Task: estimate the hybrid DFT (HSE06) result for a Br substitutional on O in m-HfO2 (charge +2, spin 1/2, on the O site with 3 Hf at a mean 2.08 Å, about C1 symmetry, nucleus: Br with 2 O at 2.34 to 2.55 Å and 4 Hf at 2.52 to 3.00 Å, part of the defect, 2.34 Å from the atom with the most spin) (remark: this charge is never the stable one; the isotropic part lacks core polarization).
Answer: principal ⁷⁹Br hyperfine value (smallest in size) -106 MHz, principal ⁷⁹Br hyperfine value (middle in size) -107 MHz and principal ⁷⁹Br hyperfine value (largest in size) 794 MHz

Q: What does r2SCAN+rVV10 give for a shorted capacitor of polar (Pca21) ZrO2 (001) between W(110) electrodes (8 cation planes thick, bcc W strained to fit the film, abrupt single-domain model, polarization counted from cubic fluorite, with 1/2 O removed for each outermost cation at its top interface, polarized away from the top interface) (remark: not checked against measurements)?
A: The shift of the top interface's electron barrier from the stoichiometric interface's is -0.20 eV.

Task: estimate the r2SCAN+rVV10 result for H2Se adsorbed on bare monoclinic ZrO2(-111) (coverage 0.75 per nm², intact) (remark: not checked against measurements; at best metastable, as a reacted form is lower in r2SCAN+rVV10).
Answer: adsorption energy (negative if bound) -0.67 eV

Q: What does HSE06-D3(BJ)//r2SCAN+rVV10 give for the ligand transfer F* + SiHCl(CH3)2 → Cl* + SiHF(CH3)2, which hands Cl to a top Al atom (originally bonded to 6 F) on α-AlF3(01-12) at the hexacoordinated surface site (in-plane supercell area: 1.92 nm2) (remark: r2SCAN+rVV10 missed its lab check on barriers; a lower path may exist; a more strongly bound state lies off this path; the barrier may be largely the molecule's release from another site; the saddle may be that of another motion)?
A: The overall barrier (largest rise from any state to a later one, desorption included) is 1.46 eV.

Task: estimate the RPBE//rev-vdW-DF2 result for the surface reaction SiH3Cl* → SiH3* + Cl* over CoSi(100) (Co/Si termination) at an iPr-amd coverage of 1.3 per nm² (1.56 nm² cell, iPr-amd: N,N'-diisopropylacetamidinate) (remark: the barrier may be too high, as the path starts above the reactants' lowest state; the clean surface's value is doubtful; the clean surface's cell may differ in width).
Answer: energy of the transition state less that on the clean surface, both relative to the gas 0.63 eV

Task: estimate the DFT (r2SCAN) result for Th diffusion along the coherent interface of Ir(111) with Ru(0001) (surface cell ratio 1:1, misorientation 0°, Ru strain ε1 = 0.5%, ε2 = 0.5%) (remark: this method missed its lab check; an idealized interface).
Answer: segregation energy from its most stable site in bulk Ir (negative if bound) 0.00 eV

Task: estimate the DFT (r2SCAN) result for Fe on Ga's site next to interstitial N in wurtzite GaN (P63mc) (charge 0, Cs symmetry, local vibrational mode: the 2nd highest of 4, mainly a stretch of Fe-N).
Answer: isotope shift of the harmonic wavenumber (¹⁵N in place of ¹⁴N at the defect's N) -21.7 cm-1

Q: What does DFT (PBEsol) give for the band of the C-H stretch of CH3 bonded to N (the 6th highest in wavenumber of 6 such; one mode per cell) at the reacting site after the step Hf(NMe2)4 → Hf(NMe2)3* + NMe2* on uncovered AlN(10-10) (slab model with a cell area of 0.9 nm²) (remark: the product may have lower forms)?
A: The mean length of the stretching bonds is 1.153 Å.

Q: What does DFT (r2SCAN) give for Au (Fm-3m) (in shear on (111) along [1-10], other stresses relaxed)?
A: The stiffness of the softest long-wavelength acoustic wave (at 7% shear strain) is 1.9 GPa.

Q: What does r2SCAN+rVV10 give for the band of the antisymmetric deformation of CH3 bonded to N (2 modes per cell) at the reacting site after the step NMe2* → MeN=CH2* + H* (earlier: NMe2 is adsorbed alone) on bare Mo(110) (1.1 nm² cell) (remark: such values missed their lab check in r2SCAN+rVV10; the product may have lower forms)?
A: The harmonic wavenumber of the band's lowest mode is 1457 cm-1 and the harmonic wavenumber of the band's highest mode is 1472 cm-1.

Q: What does r2SCAN+rVV10 give for the reaction GeH4(g) → GeH3* + H* (dissociative adsorption; GeH3 goes to the In atom and H to the N atom) at two bonded surface atoms (bare In and bare N) on clean InN(10-10) surface (1.61 nm² simulation cell) (remark: not checked against measurements)?
A: The adsorption energy before reaction (negative if bound) is -0.44 eV and the reaction energy (from the separated reactants to the product) is -2.57 eV.

Task: estimate the hybrid DFT (HSE06) result for N on Si's site near the interface of pseudomorphic Si0.75Ge0.25 on Si(001) (Si0.75Ge0.25 side of interface 1, d = 0.3 Å, NN = 1 Ge + 3 Si) (remark: one site in one model).
Answer: net spin moment (charge state 0) 1 μB, length of the N atom's shortest bond, to Si (charge state 0) 1.832 Å, intrinsic atomic orbital (IAO) charge of the N atom (charge state 0) -0.95 e and largest Hirshfeld spin of one atom, on Ge (charge state 0) 0.46 μB

Q: What does PBEsol on HSE06 geometries give for an O vacancy defect in zircon (ZrSiO4) (charge +1, spin 1/2, about Cs symmetry, nucleus: Zr with 8 O at 2.11 to 2.29 Å, 3.66 Å from the atom with the most spin) (remark: this charge is never the stable one)?
A: The quadrupole coupling eQVzz/h of ⁹¹Zr is 22.6 MHz and the net spin on the atom (in its Voronoi cell) is 0.012 electrons.

Q: What does transition-state theory on r2SCAN+rVV10 with PBEsol's prefactor give for a single Al adatom at an A step (with a square microfacet) of Hf(0001) (remark: this method missed its lab check on barriers; the slab's magnetism may be an artefact)?
A: The rate per path of hopping along the step's foot (25 °C) is 1500 s⁻¹, the rate per path of hopping along the step's foot (100 °C) is 130000 s⁻¹, the rate per path of hopping along the step's foot (250 °C) is 2e+07 s⁻¹ and the rate per path of hopping along the step's foot (400 °C) is 3.4e+08 s⁻¹.

Q: What does LAK on r2SCAN geometries give for an In atom (bonded to 6 O; 2.56 Å from the defect) at interstitial H (charge +1; as a hydroxyl; nearest metals Zn at 2.5 Å, In at 2.6 Å, Zn at 2.7 Å, Ga at 2.9 Å and Zn at 2.9 Å) in amorphous mixed oxide of indium, gallium and zinc in the atomic proportions 2:1:1 (remark: such values missed their lab check, which had only other elements; a learned potential made the glass; includes a lasting rearrangement of the glass)?
A: The quadrupole coupling C_Q of ¹¹⁵In is 186 MHz.

Task: estimate the ωB97M-V/SMD//B3LYP-D4 result for the aqueous cleavage of the Si-O bond of Si-OH at a corner of the cube Si8O12, whose other corners bear H (a cluster model of SiO2) by water (helped by H3PO4) (3 further explicit waters, etchant at 1 mol/L, associative path) (remark: this method missed its lab check).
Answer: Gibbs energy barrier at 25 °C (largest rise from the reactants or any minimum reached first) 85.8 kJ/mol, log10 of the Eyring rate per bond in s⁻¹ (25 °C, 1 mol/L of etchant) -2.2 and log10 of the second-order Eyring rate constant per bond in L mol⁻¹ s⁻¹ (25 °C, dilute limit) -2.2

Task: estimate the DFT (r2SCAN) result for an In atom (with a share of the trapped electrons; neighbours O at 2.13, 2.23, 2.27 and 2.31 Å; nearest metal In at 2.85 Å; 1.89 Å from the defect) at an O vacancy holding one H (charge -1; as H on metal; the missing O was bonded to 3 In; nearest metals In at 1.7 Å, In at 1.9 Å, In at 2.2 Å, In at 3.3 Å and In at 3.7 Å) in am-In2O3 (remark: not checked against measurements; a learned potential made the glass; the structure isn't a minimum in HSE06; it may ionize in a larger cell; metals trap two of the electrons, and in HSE06 such forms are almost never as stable as charge +1; without the cell's charged background, about 0.2 eV higher per unit of positive charge; with the core hole its sign may differ).
Answer: initial-state In 1s binding-energy shift (relative to its element's mean in the defect-free film) 0.39 eV and initial-state In 1s binding-energy shift (relative to the same atom without the defect) 0.21 eV

Q: What does DFT-LDA give for Si-substituted Hf0.25Zr0.75O2 (monoclinic, P21/c) with a Si cation fraction of 3.12% (cell and ions relaxed to zero stress, single Zr24Hf7SiO64 SQS cell) (remark: not checked against measurements)?
A: The mean optical permittivity is 5.16.

Q: What does PBEsol on rescaled r2SCAN geometries give for an additional C atom in a-W64B20N16 (mean across simulation boxes, uncorrected for zero-point motion) (remark: not checked against measurements; a cell of the glass isn't fully settled; the settled glass's own saddles weren't calculated, which makes the barrier unsure; an unconverged hop may be higher; a site's energy may be too low, if the glass itself settled; a most stable site has a host atom moved to another place, and a lower one may have been missed; for H in metallic glasses such barriers are mostly above the measured ones; a learned potential made the glass)?
A: The activation energy of diffusion is 2.81 eV.

Task: estimate the LC-ωPBE-D3(BJ)/SMD//B3LYP-D4 with no outer waters result for the aqueous conversion of [Sn(NH3)(H2O)4]²⁺ (roughly square pyramidal, singlet) to [Sn(NH3)(H2O)3]²⁺ (seesaw, singlet) (mass-balanced with liquid-phase water) (remark: not checked against measurements).
Answer: standard Gibbs energy change at 25 °C -5.7 kJ/mol

Task: estimate the r2SCAN+rVV10//rev-vdW-DF2 result for SiH2I adsorbed on Si-terminated MnP-type RhSi(011) (axes b < a < c) precovered with 20.2 Rh per nm² (1.58 nm² cell) (remark: the same calculation in rev-vdW-DF2 missed its lab check on clean surfaces; an adsorbed state may be short-lived).
Answer: formation energy (against SiH4(g), HI(g) and H2(g)) -4.31 eV and change in adsorption energy from the clean surface (positive if weaker) -1.83 eV

Q: What does hybrid DFT (HSE06) give for regular Zr-O bond near the a-ZrO2/a-Al2O3 interface (1.3 Å into the amorphous ZrO2 from interface 1, total charge 0, reaction: Zr-O + H2 → Zr-H + H-O) (remark: one path at one site in one model; an end point may not be fully relaxed; the path dips below its end; not checked against measurements)?
A: The energy of the final state relative to the neutral site alone and H2 in the gas is 0.73 eV.

Q: What does rev-vdW-DF2 give for the ligand dissociation step Ni(cyclo[CCHCHCHCH])(NO)(ad) → cyclo[CCHCHCHCH](ad) + Ni(NO)(ad) on the Al-terminated (100) facet of NiAl (remark: a lower path, on which other bonds change too, may exist)?
A: The Ni-C distance in the transition state (breaking bond) is 2.68 Å, the magnitude of the transition state's imaginary frequency (rigid slab) is 47 cm-1, the net Bader charge on the adsorbate in the transition state is -3.74 e and the zero-point correction to the forward barrier is -0.03 eV.

Q: What does DFT (r2SCAN) give for Hf diffusion via vacancies in Ti3SiC2 (P6_3/mmc) (on the Si sublattice, in a pair with one Si vacancy)?
A: The Bader charge of Hf (in the lowest state) is 0.36 e, the magnetic moment of Hf (in the lowest state) is 0.16 μB, the relaxation volume (in the lowest state) is 7.5 Å³, the shortest Hf-Ti distance (in the lowest state) is 2.74 Å and the shortest Hf-Si distance (in the lowest state) is 2.93 Å.